First-principles data

Formula, Symmetry, Functional, Average volume per atom [Å³/atom]
Hg2Mg3S2Te3, Imm2, HISS, 29.3